{"compound": "(-211) twinning interface in monoclinic HfO₂", "method": "HSE06", "remark": "not checked against measurements", "work of separation, W_sep [J/m2]": 1.43}